La5YIn6 in Immm
functional: PET-OMat-S (machine-learned potential)
volume: 30.3 Å³/atom

GaPt2SrGe in P4/nmm, no. 129
functional: DFT (PBEsol)
calculated band gap: 0.00 eV